Mo₃Si [Pm3̄n], Mo lattice sites left vacant at random, Mo-site fraction 4%, overall site fraction 3.1/100 | DFT-PBEsol | root-mean-square displacement of atoms from their ideal lattice positions: 0.06 Å | largest principal strain against the perfect crystal at equal volume (in any cell, uncertain by up to 2 points): 0.6 %
TiSi₂ [Cmcm], O atoms randomly occupying interstitial sites, 6.1 for every 100 atomic sites of the perfect crystal | DFT-PBEsol | root-mean-square displacement of atoms from their ideal lattice positions: 0.16 Å | largest principal strain against the perfect crystal at equal volume (in any cell, uncertain by up to 2 points): 1.5 % | average interstitial–Si coordination number: 1.6 | average interstitial–Ti coordination number: 3
Ir [Fm-3m], randomly placed interstitial C atoms, 12.0 per 100 lattice sites | DFT-PBEsol | root-mean-square displacement of atoms from their ideal lattice positions: 0.12 Å | largest principal strain against the perfect crystal at equal volume (in any cell, uncertain by up to 2 points): 0.4 % | average interstitial–Ir coordination number: 5.9
NiSi [Pnma], randomly placed B atoms on Si sites, 6.2 per 100 lattice sites, or 12% of the Si sites | DFT-PBEsol (remark: a cell changed shape, which a film might not allow) | root-mean-square displacement of atoms from their ideal lattice positions: 0.14 Å | largest principal strain against the perfect crystal at equal volume (in any cell, uncertain by up to 2 points): 4.2 %
MoSi₂ [I4/mmm], randomly distributed substitutional B on Si sites, Si-site fraction 5%, overall site fraction 3.2/100 | DFT-PBEsol | root-mean-square displacement of atoms from their ideal lattice positions: 0.04 Å | largest principal strain against the perfect crystal at equal volume (in any cell, uncertain by up to 2 points): 0.4 %
ZrAl₃ [I4/mmm], Zr lattice sites left vacant at random, D0₂₃-type, 5.8 in every 100 lattice sites, corresponding to 23% of the zirconium sites | DFT-PBEsol | root-mean-square displacement of atoms from their ideal lattice positions: 0.09 Å | largest principal strain against the perfect crystal at equal volume (in any cell, uncertain by up to 2 points): 0.8 %
AlRu [Pm3̄m], O atoms randomly occupying interstitial sites, 2.8 for every 100 atomic sites of the perfect crystal | DFT-PBEsol | root-mean-square displacement of atoms from their ideal lattice positions: 0.09 Å | largest principal strain against the perfect crystal at equal volume (in any cell, uncertain by up to 2 points): 0.5 % | average interstitial–Al coordination number: 2 | average interstitial–Ru coordination number: 4
PtSi [Pnma], randomly placed Si atoms on Pt sites, 3.0 per 100 lattice sites, or 6% of the Pt sites | DFT-PBEsol (remark: the perfect host distorts too; part may come from the host's own distortion; many defects may have changed form on relaxing) | root-mean-square displacement of atoms from their ideal lattice positions: 0.15 Å | largest principal strain against the perfect crystal at equal volume (in any cell, uncertain by up to 2 points): 1.0 %
CoSi2 [Fm-3m], randomly placed Si atoms on Co sites, 5.8 per 100 lattice sites, or 17% of the Co sites | DFT-PBEsol | root-mean-square displacement of atoms from their ideal lattice positions: 0.11 Å | largest principal strain against the perfect crystal at equal volume (in any cell, uncertain by up to 2 points): 1.0 %
AlCu [C2/m], Al lattice sites left vacant at random, Al-site fraction 6%, overall site fraction 3.0/100 | DFT-PBEsol | root-mean-square displacement of atoms from their ideal lattice positions: 0.07 Å | largest principal strain against the perfect crystal at equal volume (in any cell, uncertain by up to 2 points): 1.1 %
NiSi2 [Fm-3m], randomly placed interstitial N atoms, 12.1 per 100 lattice sites | DFT-PBEsol (remark: not fully relaxed) | root-mean-square displacement of atoms from their ideal lattice positions: 0.32 Å | largest principal strain against the perfect crystal at equal volume (in any cell, uncertain by up to 2 points): 2.6 % | average interstitial–Si coordination number: 2.3 | average interstitial–Ni coordination number: 1.1
W [Im-3m], randomly placed interstitial C atoms, 12.0 per 100 lattice sites | DFT-PBEsol | root-mean-square displacement of atoms from their ideal lattice positions: 0.22 Å | largest principal strain against the perfect crystal at equal volume (in any cell, uncertain by up to 2 points): 1.9 % | average interstitial–W coordination number: 6
Rh [Fm3̄m], randomly distributed substitutional Al on Rh sites, 2.9 for every 100 atomic sites of the perfect crystal | DFT-PBEsol | root-mean-square displacement of atoms from their ideal lattice positions: 0.01 Å | largest principal strain against the perfect crystal at equal volume (in any cell, uncertain by up to 2 points): 0.1 %
Pd₂Si [P6̄2m], O atoms randomly occupying interstitial sites, 3.2 for every 100 atomic sites of the perfect crystal | DFT-PBEsol (remark: part may come from the host's own distortion; many defects may have changed form on relaxing; a cell changed shape, which a film might not allow) | root-mean-square displacement of atoms from their ideal lattice positions: 0.22 Å | largest principal strain against the perfect crystal at equal volume (in any cell, uncertain by up to 2 points): 3.0 % | average interstitial–Si coordination number: 2 | average interstitial–Pd coordination number: 0.1
RhSi [Pnma], Si lattice sites left vacant at random, Si-site fraction 6%, overall site fraction 3.0/100 | DFT-PBEsol | root-mean-square displacement of atoms from their ideal lattice positions: 0.06 Å | largest principal strain against the perfect crystal at equal volume (in any cell, uncertain by up to 2 points): 2.7 %
TiN [Fm3̄m], randomly distributed substitutional C on N sites, N-site fraction 12%, overall site fraction 5.8/100 | DFT-PBEsol | root-mean-square displacement of atoms from their ideal lattice positions: 0.01 Å | largest principal strain against the perfect crystal at equal volume (in any cell, uncertain by up to 2 points): 0.2 %
Cr₃Si [Pm3̄n], chemical (antisite) disorder, chemical long-range order 0.75 on a scale from 0 for random to 1 for ordered | DFT-PBEsol | root-mean-square displacement of atoms from their ideal lattice positions: 0.03 Å | largest principal strain against the perfect crystal at equal volume (in any cell, uncertain by up to 2 points): 0.1 %
AlNi [Pm3̄m], C atoms randomly occupying interstitial sites, 11.8 defects/100 lattice sites, MLIP-chosen starting site | DFT-PBEsol (remark: the interstitials may not be on their most stable site; many interstitials left their starting site; many defects may have changed form on relaxing; a cell changed shape, which a film might not allow) | root-mean-square displacement of atoms from their ideal lattice positions: 0.32 Å | largest principal strain against the perfect crystal at equal volume (in any cell, uncertain by up to 2 points): 3.4 % | average interstitial–Al coordination number: 3.8 | average interstitial–Ni coordination number: 2.4
HfSi₂ [Cmcm], chemical (antisite) disorder, chemical long-range order 0.76 on a scale from 0 for random to 1 for ordered | DFT-PBEsol (remark: the lattice partly rebuilt itself on relaxing) | root-mean-square displacement of atoms from their ideal lattice positions: 0.39 Å | largest principal strain against the perfect crystal at equal volume (in any cell, uncertain by up to 2 points): 2.9 %
TaSi₂ [P6₂22], chemical (antisite) disorder, chemical long-range order 0.50 on a scale from 0 for random to 1 for ordered | DFT-PBEsol (remark: the lattice partly rebuilt itself on relaxing; a cell changed shape, which a film might not allow) | root-mean-square displacement of atoms from their ideal lattice positions: 0.52 Å | largest principal strain against the perfect crystal at equal volume (in any cell, uncertain by up to 2 points): 3.1 %
CoSi [P2₁3], H atoms randomly occupying interstitial sites, 12.0 for every 100 atomic sites of the perfect crystal | DFT-PBEsol | root-mean-square displacement of atoms from their ideal lattice positions: 0.06 Å | largest principal strain against the perfect crystal at equal volume (in any cell, uncertain by up to 2 points): 0.1 % | average interstitial–Si coordination number: 1 | average interstitial–Co coordination number: 3
RuSi [Pm3̄m], chemical (antisite) disorder, chemical long-range order 0.75 on a scale from 0 for random to 1 for ordered | DFT-PBEsol (remark: the lattice partly rebuilt itself on relaxing; a cell changed shape, which a film might not allow; not fully relaxed) | root-mean-square displacement of atoms from their ideal lattice positions: 0.39 Å | largest principal strain against the perfect crystal at equal volume (in any cell, uncertain by up to 2 points): 3.6 %
Cu [Fm3̄m], O atoms randomly occupying interstitial sites, 5.8 for every 100 atomic sites of the perfect crystal | DFT-PBEsol | root-mean-square displacement of atoms from their ideal lattice positions: 0.12 Å | largest principal strain against the perfect crystal at equal volume (in any cell, uncertain by up to 2 points): 0.6 % | average interstitial–Cu coordination number: 6
TaC [Fm3̄m], randomly distributed substitutional S on C sites, C-site fraction 6%, overall site fraction 2.9/100 | DFT-PBEsol | root-mean-square displacement of atoms from their ideal lattice positions: 0.10 Å | largest principal strain against the perfect crystal at equal volume (in any cell, uncertain by up to 2 points): 0.1 %